Calculated properties

- Al2IrZr6 (P-62m): r²SCAN field gradient Vzz (Ir) 47.4 ×10²¹ V/m², field gradient's asymmetry (Ir) 0.00, quadrupole coupling size (Ir) 935 MHz, highest NQR line (Ir) 468 MHz
- Zr0.875Cr0.125O2 (P2_1/c), configurationally random alloy: r²SCAN mean sizes of spin moments in atomic spheres (Cr) 1.77 μB